compound & space group & system & functional & result \\
\hline
ordered Sc0.5In0.5N & Pmn21 & 2 + 2 superlattice & GGA-PBEsol & average volume per atom 15 Å3/atom \\
Er2SbSe & R-3m & - & HSE & net spin moment 1.5 μB/atom \\
antifluorite Mg2C & - & - & HSE & heat of formation 0.2 eV per atom \\
intermetallic Cu2PdAuSn2 & P4/nmm & 2 + 2 superlattice & MACE-MPA-0 (machine-learned potential) & bulk elastic modulus 88 GPa \\
intermetallic TaVIr2 & P4/mmm & 2 + 2 superlattice & vdW-DF-C09 & electronic DOS in a window of about ±0.4 eV centered on the Fermi energy 0.942 states/eV per atom \\
nickel palladium platinum silicide (Ni2PdPtSi2) & P21/m & 2 + 2 superlattice & mBEEF & optical reflectivity at a wavelength of 589 nm 54.11 %; index of refraction n for 589 nm light 3.055; extinction coefficient k at 589 nm 3.192; index of refraction n for 193 nm light 1.841; extinction coefficient k at 193 nm 1.976 \\
RuSiTe4 & P21/c & 1 + 1 superlattice & GGA-PBEsol & average volume per atom 24 Å3/atom \\
ordered K0.5Na0.5CuTe0.5Se0.5 & P-3m1 & 2 + 2 superlattice & GGA-PBEsol & bulk elastic modulus 38 GPa \\